First-principles data

compound & space group & system & theory & remark & result & measured \\
\hline
Ru$_{5}$Co$_{3}$ & P3m1, no. 156 & (11$\bar{2}$0)-oriented surface, film 6.6 angstroms in thickness & GGA-PBEsol & - & net magnetic moment μ 0.63 μB/atom & - \\
Ta$_{2}$NbC$_{3}$ & P$\bar{3}$m1, no. 164 & (10$\bar{1}$0)-oriented surface, film 8.2 angstroms in thickness & r²SCAN & - & γ$_{surf}$ 3.31 J m⁻² & - \\
Nb$_{2}$MoGa$_{2}$ & P4/mbm, no. 127 & (100)-oriented surface, film 13.5 angstroms in thickness & HISS & doubtful: it includes the strain energy of another functional's geometry & γ$_{surf}$ 2.90 J m⁻² & - \\
CsAuSe$_{3}$ & C2/c, no. 15 & (001)-oriented surface, film 14.1 angstroms in thickness & BLYP & - & electron affinity 2.83 eV & - \\
Pd$_{4}$Cu & I4/mmm, no. 139 & copper-site nickel, 1-in-5 replacement & GGA-PBEsol & - & spin polarisation of the electronic states near the Fermi level -12.58 %; total spin magnetic moment of the cell 4.563 Bohr magnetons; maximum atom-resolved spin moment 0.872 Bohr magnetons & - \\
Nb$_{5}$Pd$_{4}$Au & P4/mmm, no. 123 & - & HSE & doubtful: it includes the strain energy of another functional's geometry & ΔE$_{f}$ -0.31 eV atom⁻¹ & - \\
Cs$_{2}$SrZn$_{2}$Se$_{4}$ & C2/m, no. 12 & (010)-oriented surface, film 4.2 angstroms in thickness & HSE & - & γ$_{surf}$ 0.34 J m⁻² & - \\
tetragonal Ta$_{5}$Si$_{3}$ & - & - & r²SCAN & - & a-axis lattice constant 6.527 Å; c 11.86 Å & a = 9.88, c = 5.06 Å (β, W5Si3 type) \\
Mg$_{2}$Sc$_{2}$Zr & I4/mmm, no. 139 & (101)-oriented surface, film 9.5 angstroms in thickness & HSE & doubtful: it includes the strain energy of another functional's geometry & γ$_{surf}$ 1.35 J m⁻² & - \\
Ta3Mo5 & R3m & neutral Ta vacancy (next to 4 Mo and 4 Ta), 32-atom cell, Ta-rich & DFT-LDA & doubtful: it includes the strain energy of another functional's geometry & energy of formation 4.07 eV & - \\
CsSrBiBr$_{6}$ & P312, no. 149 & neutral antisite bismuth on the bromine sublattice, 27 atoms/cell & GGA-PBEsol & - & theoretical highest occupied to lowest unoccupied eigenvalue gap 0.925 eV & - \\
Mg$_{2}$Pd$_{3}$Sb & P$\bar{3}$m1, no. 164 & - & r2SCAN+D3(BJ) & - & D(E) averaged from about 0.2 eV below to about 0.2 eV above E$_{F}$ 0.332 states/eV per atom & - \\
HfCuSi$_{2}$ & - & slab model of the (100) surface, ≈7 Å thick, Cu → Au substitution at the outermost Cu sites & DFT-LDA & - & work function 4.92 eV & - \\
KPF6 & R-3 & (11-20) surface, 7.3 Å film & vdW-DF-cx & - & electron affinity 1.18 eV & - \\
Hg$_{2}$Zn$_{3}$SeTe$_{4}$ & R3m, no. 160 & - & PET-MAD-S 1.6 (machine-learned potential) & - & ΔE$_{f}$ -0.45 eV atom⁻¹ & - \\
SrY$_{2}$F$_{8}$ & C2, no. 5 & (001)-oriented surface, film 15.4 angstroms in thickness & HSE12 & - & theoretical bandgap 8.98 eV & - \\
Ca4Cu3Al & Pmm2 & Pt substituting for Cu (site 1 of 3), 1 in 12 & HISS & - & D(E) averaged from about 0.4 eV below to about 0.4 eV above E$_{F}$ 0.501 states/eV per atom & - \\
Zn$_{3}$S$_{2}$Se & P$\bar{4}$m2, no. 115 & selenium-site bismuth, 1-in-8 replacement & r²SCAN & doubtful & total spin magnetic moment of the cell 0.333 Bohr magnetons; maximum atom-resolved spin moment 0.083 Bohr magnetons & - \\
V4AgS8 & I-4m2 & (001) surface, 14.4 Å film & PBEsol+DMFT & - & theoretical bandgap 0.00 eV & - \\
LuCuAs2 & P4/nmm & Au substituting for Cu, 1 in 8 & r2SCAN+rVV10 & - & D(E) averaged from about 0.4 eV below to about 0.4 eV above E$_{F}$ 0.228 states/eV per atom & - \\
MgY$_{3}$Pd$_{2}$CuAl$_{2}$ & Amm2, no. 38 & neutral yttrium monovacancy (site 2 of 2), 36 atoms/cell & GGA-PBEsol & - & D(E) averaged from about 0.4 eV below to about 0.4 eV above E$_{F}$ 0.633 states/eV per atom & - \\
Ti5AlSb2 & I4/mcm & (101) surface, 11.5 Å film & r²SCAN & - & γ$_{surf}$ 1.68 J m⁻² & - \\
Zr$_{2}$Sn & I4/mmm, no. 139 & - & GAM & - & D(E) averaged from about 0.2 eV below to about 0.2 eV above E$_{F}$ 0.704 states/eV per atom; mean magnitude of the group velocity on the Fermi surface 2.774 10⁵ m/s & - \\
stannite-type Cu$_{2}$ZnSnS$_{4}$ & - & - & AM05 & - & theoretical maximum bandgap in the neighbourhood of the Fermi energy 0.227 eV; theoretical highest occupied to lowest unoccupied eigenvalue gap 0.227 eV & - \\